DFT results

HSE gives CrRh4CuGa2 (space group P4/mmm) (10 GPa) an average DOS within approximately ±0.4 eV of the Fermi level of 0.250 states/eV per atom and a largest atomic spin magnetic moment of 2.933 μ_B.
HSE gives GeSn2 (space group P3m1) (+4.5% uniaxial strain along [0001], other dimensions held) an average DOS within approximately ±0.4 eV of the Fermi level of 0.101 states/eV per atom, a strain energy of 18.70 meV atom⁻¹ and a uniaxial stress (+ tensile, − compressive) of 4.156 GPa.
r2SCAN+SOC predicts that SrMg2PtSn (space group Fmm2) has an average DOS within approximately ±0.4 eV of the Fermi level of 0.485 states/eV per atom.
r²SCAN predicts that Y2AgPt5P2 (space group I4mm) has an average DOS within approximately ±0.4 eV of the Fermi level of 0.445 states/eV per atom, a Γ-point frequency of the computational cell's topmost phonon branch of 423.2 cm-1 and an enthalpy of mixing ΔH_mix from the P4mm end members YPt3P and YAg3P of 64.01 meV atom⁻¹.
LDA gives Ta4Au (space group Fmmm) an average DOS within approximately ±0.4 eV of the Fermi level of 0.937 states/eV per atom.
r²SCAN gives Mg4Ag3PtSb4 (space group P-43m) an average DOS within approximately ±0.4 eV of the Fermi level of 0.208 states/eV per atom and a Γ-point frequency of the computational cell's topmost phonon branch of 240.2 cm-1.
BLYP predicts that BaPdSi3 (space group Fmm2) has an average DOS within approximately ±0.4 eV of the Fermi level of 0.383 states/eV per atom.
GGA-PBEsol gives Hf3WO8 (space group Immm) (lattice fixed to that of Ir3WO8) an average DOS within approximately ±0.4 eV of the Fermi level of 0.444 states/eV per atom.
LDA predicts that WTiMo2Te8 (space group Pmm2) (remark: doubtful: the cell's symmetry or starting geometry may have kept it from a lower structure) has an average DOS within approximately ±0.4 eV of the Fermi level of 0.486 states/eV per atom.
optPBE-vdW predicts that Cu4Sn (space group I4/m) has an average DOS within approximately ±0.4 eV of the Fermi level of 0.280 states/eV per atom and a Γ-point frequency of the computational cell's topmost phonon branch of 185.6 cm-1.
r²SCAN predicts that Ni4SeO3 (space group I-42m) has an average DOS within approximately ±0.4 eV of the Fermi level of 0.451 states/eV per atom, a Γ-point frequency of the computational cell's topmost phonon branch of 620.8 cm-1 and an enthalpy of mixing ΔH_mix from the P42/mmc end members NiO and NiSe of 216.7 meV atom⁻¹.
GAM gives Ta2MnFeRu4 (space group I4/mmm) an average DOS within approximately ±0.4 eV of the Fermi level of 0.573 states/eV per atom, a spin polarisation near the Fermi level of 28.69 % and a largest atomic spin magnetic moment of 3.714 μ_B.
WC predicts that Sn2Ge4SiC (space group Fmm2) has an average DOS within approximately ±0.4 eV of the Fermi level of 0.095 states/eV per atom.
r²SCAN predicts that α-titanium aluminium carbide 312 has an average DOS within approximately ±0.4 eV of the Fermi level of 0.300 states/eV per atom.
HSE predicts that LaCo2BGe (space group I4mm) has an average DOS within approximately ±0.4 eV of the Fermi level of 0.365 states/eV per atom.
rev-vdW-DF2 predicts that NbWAl (space group Imma) has an average DOS within approximately ±0.4 eV of the Fermi level of 0.661 states/eV per atom.
PBEsol+SOC predicts that AlPt (space group Pmma) (lattice fixed to that of CoPt) has an average DOS within approximately ±0.4 eV of the Fermi level of 0.276 states/eV per atom.
r²SCAN gives Zr2CrPt (space group Cmmm) an average DOS within approximately ±0.4 eV of the Fermi level of 0.750 states/eV per atom, a spin polarisation near the Fermi level of -39.45 % and a largest atomic spin magnetic moment of 1.463 μ_B.
r2SCAN+SOC gives MgTa3B8 (space group P6/mmm) an average DOS within approximately ±0.4 eV of the Fermi level of 0.237 states/eV per atom.
LAK predicts that Ti6AlInN2 (space group Fm-3m) has an average DOS within approximately ±0.4 eV of the Fermi level of 1.072 states/eV per atom.
HSE12s gives V5Cr (space group Cmmm) (remark: doubtful: it relaxed to a cell whose proportions differ from the given one's by over 8%) an average DOS within approximately ±0.4 eV of the Fermi level of 0.794 states/eV per atom.
mBEEF gives HfZrSi (space group Ima2) an average DOS within approximately ±0.4 eV of the Fermi level of 0.461 states/eV per atom and an enthalpy of mixing ΔH_mix from the I4/mcm end members Hf2Si and Zr2Si of 4.451 meV atom⁻¹.
HSEsol predicts that BaMgAl2Ga (space group F222) has an average DOS within approximately ±0.4 eV of the Fermi level of 0.290 states/eV per atom, a Γ-point frequency of the computational cell's topmost phonon branch of 340.2 cm-1 and an enthalpy of mixing ΔH_mix from the I-4m2 end members BaMgGa3 and BaMgAl3 of 29.11 meV atom⁻¹.
N12 predicts that SrTaO3 (space group P4/mbm) has an average DOS within approximately ±0.4 eV of the Fermi level of 0.241 states/eV per atom, an isotropic shear modulus μ (Hill approximation) of 87.03 GPa, a modulus of elasticity (Hill average) of 226.0 GPa, an elastic stiffness constant C11 of 271.6 GPa, an elastic stiffness constant C12 of 145.4 GPa and an elastic stiffness constant C13 of 112.1 GPa.